TPSS predicts that CrInO3 [Pna2_1] (spin polarisation off) has a computed electronic band gap of 0.00 eV.

DFT (PBE) gives In2GaN3 [P3m1] (constrained to the GaSc2N3 lattice) a computed E_g (direct) of 0.340 eV.

MS2 gives W2CdMgO8 [P2] (uniaxial strain ∥ [001]: +1.2%) (remark: doubtful) a directional harmonic mean hole mass ⟨1/m_h*⟩⁻¹ of 1.793 m0.

r2SCAN meta-GGA gives defect chalcopyrite ZnGa2Se4 [I-4] a theoretical density of 5.106 g/cm^3, a mean NN distance of 2.428 Å, a lattice parameter a of 5.566 Å, a cell length c of 10.93 Å and an avg. NN distance at the Zn site (4 neighbors) of 2.466 Å. When it is measured, the density is 5.21 g/cm³ (defect chalcopyrite, structure type marked uncertain) and a = 5.496, c = 10.99 Å (defect chalcopyrite, 298 K, structure uncertain).